Computed values

bare (0001) face of ruthenium, HfCl4 adsorbed on a full inhibitor layer of p-toluidine (bound by toluidine → C7H8N* + ½ H2; 1.9 per nm²), less one molecule per cell,, lateral cell area: 1.57 nm² / r2SCAN+rVV10 / nearest-neighbour distance from the molecule's Cl to surface Ru: 2.48 angstrom / closest approach of the molecule's Hf to any inhibitor N atom: 2.26 angstrom / nearest-neighbour distance from the molecule's Hf to surface Ru: 2.61 angstrom / z-position of the precursor Hf relative to the top heavy atom of the undisturbed layer: -0.5 angstrom / Bader net charge of the adsorbate: -0.28 e